HSE06 gives a sheet of SnPt3S8 an electron affinity χ of 4.5 eV. PBEsol gives the (001) surface of SnGa2CdO6 [C2/c] (11.1 Å film) an electron affinity χ of 5.5 eV. PBEsol gives the (010) surface of Ca6S5 [C2/m] (11.9 Å film) an electron affinity χ of 2.6 eV. PBEsol gives a Sb substitutional on S (site 1 of 2) in a sheet of ZrS2Br2 (25% Sb) (remark: doubtful) an electron affinity χ of 5.2 eV. HISS+SOC predicts that the (11-20) surface of Ga4ZnAs4S [R3m] (4.0 Å film) has an electron affinity χ of 3.4 eV. HISS predicts that the (010) surface of TlLi2Cl3 [Immm] (12.8 Å film) has an electron affinity χ of 2.6 eV. PBEsol predicts that the (111) surface of ThCs2Cl6 [Fm-3m] (6.2 Å film) has an electron affinity χ of 2.1 eV. HSE12 predicts that the (110) surface of Tl5LaTe4 [C2/m] (8.9 Å film) has an electron affinity χ of 3.0 eV. PBEsol predicts that the (100) surface of CuRbCl3 [I4/mmm] (13.6 Å film) has an electron affinity χ of 6.0 eV. PBEsol+SOC predicts that the (110) surface of AlAs (10.0 Å film) has an electron affinity χ of 4.6 eV. In experiments on AlAs (F-43m), the electron affinity is 3.5 eV (300 K). PBEsol predicts that the (100) surface of ordered InP0.4As0.6 [C2] (9.5 Å film) has an electron affinity χ of 4.0 eV. HISS+SOC predicts that a neutral Ti antisite on the Hf site in a sheet of SnTiHfS6 (36-atom cell) has an electron affinity χ of 5.7 eV. HSE06 predicts that the (100) surface of Mg2SnSiAs4 [I-4] (6.0 Å film) has an electron affinity χ of 3.7 eV. r2SCAN+rVV10 gives the (111) surface of vacancy-ordered double perovskite TiK2Cl6 (11.2 Å film) an electron affinity χ of 4.6 eV. HLE16 gives the (010) surface of K2BeO2 [P21/c] (5.7 Å film) an electron affinity χ of 1.0 eV. r2SCAN+D3(BJ) gives a neutral P-on-S antisite in a sheet of YZnPS (32-atom cell) (remark: doubtful) an electron affinity χ of 6.0 eV. PBEsol predicts that the (110) surface of Zn3S2Se [Cmc21] (3.8 Å film) has an electron affinity χ of 3.1 eV. r2SCAN+D4 predicts that the (311) surface of CaF2 [Fm-3m] (11.4 Å film) has an electron affinity χ of 1.1 eV. PBEsol predicts that the (010) surface of InAgSTe [Cc] (4.3 Å film) has an electron affinity χ of 3.9 eV. revTPSS predicts that the (11-20) surface of Sn3SeTe2 [P-3m1] (4.4 Å film) has an electron affinity χ of 3.6 eV. TM predicts that a two-dimensional crystal of ScLiI4 [C2/m] (1 layer) has an electron affinity χ of 4.5 eV. PBEsol predicts that the (100) surface of PbS2 [Pnnm] (10.8 Å film) has an electron affinity χ of 3.9 eV. r2SCAN+D4 gives the (100) surface of γ-TeO2 [P212121] (8.6 Å film) an electron affinity χ of 3.8 eV. HSE06 predicts that the (010) surface of CdAg2GeSeTe3 [Cm] (13.3 Å film) has an electron affinity χ of 4.5 eV.